First-principles data

crystal & system & functional & remark & result \\
\hline
gaseous RuCp(allyl) & name: (allyl)(cyclopentadienyl)ruthenium & G0W0@ωB97X-D3(BJ)//ωB97X-D3(BJ) & not checked against measurements & binding energy of occupied level 7, counted from the highest, with levels of like energy grouped 10.8 eV; binding energy of occupied level 8, counted from the highest, with levels of like energy grouped 13.0 eV; binding energy of occupied level 9, counted from the highest, with levels of like energy grouped 13.2 eV; binding energy of occupied level 10, counted from the highest, with levels of like energy grouped 13.2 eV; binding energy of occupied level 11, counted from the highest, with levels of like energy grouped 14.1 eV; binding energy of occupied level 12, counted from the highest, with levels of like energy grouped 16.0 eV \\
one I atom filling a monovacancy 4.4 Å beneath the Ru(10-11) surface & - & rev-vdW-DF2 & this method missed its lab check on pure metals & incorporation energy of I in place of Ru (I supplied by gaseous HI minus ½ H$_{2}$, displaced atom going to crystalline Ru) 3.50 eV \\